Simulation summary

Q: What does GGA-PBE give for the point defect Te_Bi in rhombohedral Ga2SbBi (R3m, #160) (14.3% Te doping)?
A: The N(E) within ~0.4 eV of E_F is 0.131 states/eV per atom.

Task: estimate the vdW-DF result for trigonal HfZrSe2Te2 (P-3m1, #164) (remark: doubtful).
Answer: N(E) within ~0.4 eV of E_F 0.255 states/eV per atom

Task: estimate the GGA-PBEsol result for the point defect Ni_i^0 in monoclinic PdNiSi2 (P2_1/m, #11) (32-atom supercell).
Answer: N(E) within ~0.4 eV of E_F 0.320 states/eV per atom

Task: estimate the vdW-DF result for Sn substituting for Bi (site 1 of 2) in Rh3Bi2S2 (C2/m) (12.5% Sn).
Answer: N(E) within ~0.4 eV of E_F 0.568 states/eV per atom

Task: estimate the optB86b-vdW result for the point defect H_i^0 in rhombohedral TiVCN (R3m, #160) (28-atom supercell).
Answer: N(E) within ~0.4 eV of E_F 0.437 states/eV per atom

Q: What does rSCAN give for monoclinic Sb4Se2STe3 (Cm, #8)?
A: The N(E) within ~0.4 eV of E_F is 0.277 states/eV per atom.

Task: estimate the r²SCAN result for beta-tin elemental silicon (I4_1/amd, #141) (remark: doubtful: the k-mesh, or the interpolation on it, may be too coarse).
Answer: N(E) within ~0.4 eV of E_F 0.375 states/eV per atom

Task: estimate the r²SCAN result for the point defect Cd_Cu in tetragonal SnCuO2 (P4mm, #99) (site fraction 1/8) (remark: doubtful).
Answer: N(E) within ~0.4 eV of E_F 0.312 states/eV per atom

Q: What does r²SCAN give for SrMg2 Laves phase?
A: The N(E) within ~0.4 eV of E_F is 0.722 states/eV per atom.

Task: estimate the AM05 result for the point defect Au_Cu (next to 6 Al and 4 Co) in orthorhombic CoCuAl2 (Cmmm, #65) (site fraction 1/9) (remark: doubtful).
Answer: N(E) within ~0.4 eV of E_F 0.609 states/eV per atom

Task: estimate the DFT-LDA result for monoclinic Mo3ReS4Se4 (Pm, #6).
Answer: N(E) within ~0.4 eV of E_F 0.241 states/eV per atom

Task: estimate the r²SCAN result for the point defect Hg_Al (site 1 of 4) in monoclinic Ti2NbAl9 (C2/m, #12) (site fraction 1/18).
Answer: N(E) within ~0.4 eV of E_F 0.388 states/eV per atom

Task: estimate the DFT-LDA result for Sb substituting for Ge (site 3 of 4) in Pt2GeSi (Pm) (25% Sb).
Answer: N(E) within ~0.4 eV of E_F 0.308 states/eV per atom

Q: What does DFT-LDA give for a neutral Nb-on-In antisite in ScNbInC (P63mc) (32-atom cell)?
A: The N(E) within ~0.4 eV of E_F is 0.532 states/eV per atom.

Q: What does optB88-vdW give for tetragonal Ti4Nb3Al9 (P4/mmm, #123)?
A: The N(E) within ~0.4 eV of E_F is 0.638 states/eV per atom.

Task: estimate the GGA-PBEsol result for monoclinic Ge3Si5C4 (Pm, #6).
Answer: N(E) within ~0.4 eV of E_F 0.177 states/eV per atom

Q: What does GGA-PBEsol give for the point defect V_Ge^0 in L12 Fe3Ge (32-atom supercell)?
A: The N(E) within ~0.4 eV of E_F is 0.782 states/eV per atom, the spin polarisation near the Fermi level is -39.85 %, the total magnetization of the cell is 53.22 μB and the largest on-site spin moment is 2.284 μB.

Q: What does GGA-PBE give for monoclinic MgInAl10 (C2/m, #12)?
A: The N(E) within ~0.4 eV of E_F is 0.379 states/eV per atom and the enthalpy of mixing ΔH_mix from the P2/m end members InAl5 and MgAl5 is -8.170 meV atom⁻¹.

Task: estimate the GGA-PBEsol result for the point defect Ge_Si^0 in monoclinic IrCoGeSi (P2_1, #4) (32-atom supercell).
Answer: N(E) within ~0.4 eV of E_F 0.444 states/eV per atom

Q: What does GGA-PBEsol give for a sheet of HfZrVSe6?
A: The N(E) within ~0.4 eV of E_F is 0.448 states/eV per atom, the spin polarisation near the Fermi level is 70.50 % and the largest on-site spin moment is 1.187 μB.

Task: estimate the GGA-PBEsol result for the point defect In_Ga in tetragonal AuGaAl (I-4m2, #119) (+4.5% biaxial strain in the (001) plane, 1/8 doping).
Answer: N(E) within ~0.4 eV of E_F 0.294 states/eV per atom

Task: estimate the r²SCAN result for a neutral B interstitial in HfZrCN (P4/mmm) (32-atom cell).
Answer: N(E) within ~0.4 eV of E_F 0.238 states/eV per atom

Q: What does DFT-LDA give for tetragonal V5B2Pb (I4/mcm, #140)?
A: The N(E) within ~0.4 eV of E_F is 0.653 states/eV per atom.

Q: What does GFN1-xTB (tight binding) give for Mo3ReS8 (Pmm2) (remark: doubtful: it relaxed to a cell whose proportions differ from the given one's by over 8%)?
A: The N(E) within ~0.4 eV of E_F is 0.228 states/eV per atom, the Hill shear modulus is 19.41 GPa, the VRH-averaged elastic modulus E is 51.75 GPa and the ν_VRH is 0.333.